SnSc2Te (R3m, no. 160) by DFT-r2SCAN → formation energy -0.9 eV/atom
YCdRbCl6 (P312, no. 149) by DFT-HSE06 → formation energy -2.0 eV/atom
In3BSb4 (I-42m, no. 121) by MS-PBEl → formation energy 0.1 eV/atom
BiSrBaI (R3m, no. 160) by DFT-r2SCAN → formation energy -1.6 eV/atom
Mg4TeS2Se (Pmm2, no. 25) by DFT-r2SCAN → formation energy -1.4 eV/atom
GaAl2As3 (R3, no. 146) by DFT-PBEsol → formation energy -0.4 eV/atom
SnGe8Si3 (P3m1, no. 156) by BEEF-vdW → formation energy 0.1 eV/atom
Y2SbTe (R-3m, no. 166) by DFT-r2SCAN → formation energy -1.5 eV/atom
dehydroxylated pyrophyllite (Al2Si4O11) (P-1) by r2SCAN+D3(BJ) → formation energy -3.1 eV/atom
tetragonal WO3 (P4/ncc, no. 130) by DFT-r2SCAN → formation energy -2.3 eV/atom [expt.: WO3 (monoclinic, P21/c): formation enthalpy = -842.7 kJ/mol (298 K)]
Al3CuPd4 (P4/mmm, no. 123) by vdW-DF2 → formation energy -0.7 eV/atom
AlTlCu2SeS3 (P1, no. 1) by DFT-r2SCAN → formation energy -0.6 eV/atom